formula; symmetry; case; functional; remark; result
Mg₂Pb₃S₃Se₂; R3̄m, rhombohedral; -; PET-OMat-S (machine-learned potential); -; "elastic stiffness constant C44 38.51 GPa; polycrystalline Poisson's ratio ν (Hill average) 0.268; aggregate compressional wave velocity V_P 3.908 km/s; S-wave velocity of the polycrystalline material 2.200 km/s; Debye temperature from elastic wave velocities 251.2 K"
Ba₂SeH₂; I4/mmm, tetragonal; -; PET-MAD-S 1.6 (machine-learned potential); -; "elastic stiffness constant C44 14.91 GPa; polycrystalline Poisson's ratio ν (Hill average) 0.255; aggregate compressional wave velocity V_P 3.563 km/s; S-wave velocity of the polycrystalline material 2.044 km/s; Debye temperature from elastic wave velocities 233.9 K"
MgSc₂GeO₆; P6̄m2, hexagonal; -; SevenNet-0 (machine-learned potential); -; "elastic stiffness constant C44 91.64 GPa; polycrystalline Poisson's ratio ν (Hill average) 0.325; aggregate compressional wave velocity V_P 7.605 km/s; S-wave velocity of the polycrystalline material 3.877 km/s; Debye temperature from elastic wave velocities 572.0 K"
Ru₂CuNiAl₄; P4mm, tetragonal; -; PET-OMat-S (machine-learned potential); -; "elastic stiffness constant C44 98.34 GPa; polycrystalline Poisson's ratio ν (Hill average) 0.279; aggregate compressional wave velocity V_P 6.289 km/s; S-wave velocity of the polycrystalline material 3.482 km/s; Debye temperature from elastic wave velocities 489.2 K"
TaV2Mo3; I4/mmm; -; PET-MAD-S 1.6 (machine-learned potential); -; "elastic stiffness constant C44 51.21 GPa; polycrystalline Poisson's ratio ν (Hill average) 0.336; aggregate compressional wave velocity V_P 5.006 km/s; S-wave velocity of the polycrystalline material 2.486 km/s; Debye temperature from elastic wave velocities 334.1 K"
Zr₄CN; I4̄m2, tetragonal; -; MACE-MPA-0 (machine-learned potential); -; "elastic stiffness constant C44 82.05 GPa; polycrystalline Poisson's ratio ν (Hill average) 0.280; aggregate compressional wave velocity V_P 6.112 km/s; S-wave velocity of the polycrystalline material 3.378 km/s; Debye temperature from elastic wave velocities 438.1 K"
W5VN6; P3m1; -; MACE-MPA-0 (machine-learned potential); doubtful: the cell is unstable against strain in DFT; "elastic stiffness constant C44 46.92 GPa; polycrystalline Poisson's ratio ν (Hill average) 0.372; aggregate compressional wave velocity V_P 4.622 km/s; S-wave velocity of the polycrystalline material 2.084 km/s; Debye temperature from elastic wave velocities 309.6 K"
YIn₂As₃; I4/mmm, tetragonal; -; SevenNet-l3i5 (machine-learned potential); -; "elastic stiffness constant C44 9.92 GPa; polycrystalline Poisson's ratio ν (Hill average) 0.352; aggregate compressional wave velocity V_P 3.718 km/s; S-wave velocity of the polycrystalline material 1.778 km/s; Debye temperature from elastic wave velocities 205.3 K"
Ag₆TaNbS₈; P4̄m2, tetragonal; -; MACE-MPA-0 (machine-learned potential); -; "elastic stiffness constant C44 7.19 GPa; polycrystalline Poisson's ratio ν (Hill average) 0.287; aggregate compressional wave velocity V_P 2.880 km/s; S-wave velocity of the polycrystalline material 1.575 km/s; Debye temperature from elastic wave velocities 169.6 K"
ZrPd₅Zn; P4/mmm, tetragonal; -; MACE-MPA-0 (machine-learned potential); -; "elastic stiffness constant C44 61.70 GPa; polycrystalline Poisson's ratio ν (Hill average) 0.339; aggregate compressional wave velocity V_P 4.553 km/s; S-wave velocity of the polycrystalline material 2.248 km/s; Debye temperature from elastic wave velocities 293.9 K"
MnNiSn₄; P4/mmm, tetragonal; -; PET-OMat-S (machine-learned potential); not the ground state; "elastic stiffness constant C44 14.04 GPa; polycrystalline Poisson's ratio ν (Hill average) 0.345; aggregate compressional wave velocity V_P 3.014 km/s; S-wave velocity of the polycrystalline material 1.465 km/s; Debye temperature from elastic wave velocities 176.4 K"
VMo₃; Fm3̄m, cubic; -; SG4; -; "elastic stiffness constant C44 92.65 GPa; polycrystalline Poisson's ratio ν (Hill average) 0.312; aggregate compressional wave velocity V_P 6.591 km/s; S-wave velocity of the polycrystalline material 3.448 km/s; Debye temperature from elastic wave velocities 468.2 K"
Sc5Co4Sb; P4/mmm; -; SevenNet-l3i5 (machine-learned potential); -; "elastic stiffness constant C44 11.59 GPa; polycrystalline Poisson's ratio ν (Hill average) 0.412; aggregate compressional wave velocity V_P 4.788 km/s; S-wave velocity of the polycrystalline material 1.851 km/s; Debye temperature from elastic wave velocities 242.8 K"
YCrRh6; P4/mmm; -; MACE-MPA-0 (machine-learned potential); -; "elastic stiffness constant C44 96.82 GPa; polycrystalline Poisson's ratio ν (Hill average) 0.299; aggregate compressional wave velocity V_P 5.468 km/s; S-wave velocity of the polycrystalline material 2.927 km/s; Debye temperature from elastic wave velocities 393.2 K"
YMnNiGe₂; I4̄m2, tetragonal; -; PET-OMat-S (machine-learned potential); -; "elastic stiffness constant C44 56.85 GPa; polycrystalline Poisson's ratio ν (Hill average) 0.283; aggregate compressional wave velocity V_P 4.731 km/s; S-wave velocity of the polycrystalline material 2.602 km/s; Debye temperature from elastic wave velocities 336.8 K"
HgAsP; P3m1, trigonal; -; PET-OMat-S (machine-learned potential); doubtful: it relaxed to a cell whose proportions differ from the given one's by over 8%; "elastic stiffness constant C44 0.92 GPa; polycrystalline Poisson's ratio ν (Hill average) 0.243"
MgTiPt₆; P4/mmm, tetragonal; -; PET-OMat-S (machine-learned potential); -; "elastic stiffness constant C44 116.0 GPa; polycrystalline Poisson's ratio ν (Hill average) 0.305; aggregate compressional wave velocity V_P 4.432 km/s; S-wave velocity of the polycrystalline material 2.349 km/s; Debye temperature from elastic wave velocities 314.3 K"
FeIr₄Mg₃; P4/mmm, tetragonal; -; MACE-MPA-0 (machine-learned potential); -; "elastic stiffness constant C44 105.9 GPa; polycrystalline Poisson's ratio ν (Hill average) 0.300; aggregate compressional wave velocity V_P 4.710 km/s; S-wave velocity of the polycrystalline material 2.519 km/s; Debye temperature from elastic wave velocities 342.4 K"
HfWCN; P3m1; -; MACE-MPA-0 (machine-learned potential); -; "elastic stiffness constant C44 61.50 GPa; polycrystalline Poisson's ratio ν (Hill average) 0.346; aggregate compressional wave velocity V_P 5.159 km/s; S-wave velocity of the polycrystalline material 2.504 km/s; Debye temperature from elastic wave velocities 370.4 K"
TiP; Fm-3m; on the lattice of ScP; BLYP; -; "elastic stiffness constant C44 47.66 GPa; polycrystalline Poisson's ratio ν (Hill average) 0.161; aggregate compressional wave velocity V_P 5.732 km/s; S-wave velocity of the polycrystalline material 3.643 km/s; Debye temperature from elastic wave velocities 441.9 K"
TaVSi₂; R3̄m, rhombohedral; -; PET-MAD-S 1.6 (machine-learned potential); -; "elastic stiffness constant C44 121.5 GPa; polycrystalline Poisson's ratio ν (Hill average) 0.297; aggregate compressional wave velocity V_P 5.656 km/s; S-wave velocity of the polycrystalline material 3.036 km/s; Debye temperature from elastic wave velocities 404.5 K"
CoReAs₂; P6₃/mmc, hexagonal; -; MACE-MPA-0 (machine-learned potential); -; "elastic stiffness constant C44 110.3 GPa; polycrystalline Poisson's ratio ν (Hill average) 0.398"
Sr₃AsClBr₂; P4/mmm, tetragonal; -; PET-OMat-S (machine-learned potential); -; "elastic stiffness constant C44 13.80 GPa; polycrystalline Poisson's ratio ν (Hill average) 0.237; aggregate compressional wave velocity V_P 3.939 km/s; S-wave velocity of the polycrystalline material 2.314 km/s; Debye temperature from elastic wave velocities 234.1 K"
NiPdSi; P4/nmm; -; MACE-MPA-0 (machine-learned potential); -; "elastic stiffness constant C44 39.71 GPa; polycrystalline Poisson's ratio ν (Hill average) 0.356; aggregate compressional wave velocity V_P 5.358 km/s; S-wave velocity of the polycrystalline material 2.534 km/s; Debye temperature from elastic wave velocities 351.0 K"